Compound & Space group & Case & Method & Result \\
\hline
MoNi3 & Pmmn & - & PBE & E$_{form}$ -0.1 eV per atom \\
titanium chromium nitride TiCrN$_{2}$ & P4/mmm & 1 + 1 superlattice & r2SCAN & E$_{form}$ -1.4 eV per atom \\
indium aluminum gallium oxide In$_{2}$AlGaO$_{6}$ & R3 & 1 + 1 superlattice & SevenNet-l3i5 (machine-learned potential) & Debye temperature from elastic constants 522.0 K \\
CoMn intermetallic & P$\bar{6}$m2 & - & SevenNet-l3i5 (machine-learned potential) & mean atomic volume 10 Å³/atom \\